[GGA-PBE] scandium orthoaluminate (R3) (remark: doubtful: it includes the strain energy of another functional's geometry): formation energy = -3.1 eV/atom
[MACE-MPA-0 (machine-learned potential)] SrAl2ZrO6 (P4/mmm): elastic constant C44 = 134.1 GPa, Poisson's ratio (Hill average) = 0.222, longitudinal speed of sound in a polycrystal = 8.106 km/s, transverse speed of sound in a polycrystal = 4.848 km/s, elastic Debye temperature = 733.8 K
[r2SCAN meta-GGA] tritantalum pentanitride (Imm2), -1.5% (001) biaxial strain: hole mass (harmonic mean over directions) = 0.514 m_e, energy relative to the unstrained cell = 9.916 meV/atom, mean in-plane stress, positive in tension = -9.047 GPa
[GGA-PBE] SnGe2Se2Te (P3m1), -0.75% [11-20] uniaxial strain: lattice constant a = 4.145 Å, lattice constant c = 10.74 Å, density = 5.735 g/cm³, mean distance to the nearest neighbour = 2.793 Å, shortest distance from Te to its first shell of neighbours = 2.834 Å, longest distance from Te to its first shell of neighbours = 2.847 Å
[PBE+U] LuRe2FeO8 (P2/c): net magnetic moment = 0.0 μB/atom
[PET-OMAD-S (machine-learned potential)] IrPd2Au3 (C2/m): formation energy = 0.1 eV/atom
[WC] CoCu (R-3m): net magnetic moment = 0.8 μB/atom
[MACE-MPA-0 (machine-learned potential)] Al2NiCu (Fm-3m): volume = 12 Å³/atom